First-principles data

Within r²SCAN, LaBaAlTiO6 in F-43m (remark: doubtful) is found to have a conduction-band effective mass of 1.69 m_0.
NiIn2 in Fm-3m was studied in r²SCAN, where its D_calc equals 8.155 g/cm^3, its mean distance to the closest neighbouring atom equals 2.671 Å, its unit-cell parameter a equals 6.170 Å and its Ni-site bond length averaged over the 8 nearest neighbours equals 2.671 Å.